{"formula": "rubidium cobalt fluoride (RbCoF3)", "sg": "#221", "xc": "revPBE", "remark": "in its own antiferromagnetic order", "net magnetization [μB per atom]": 0.00}
{"formula": "Fe3Al2Si4", "sg": "#63", "xc": "AM05", "net magnetization [μB per atom]": 0.00}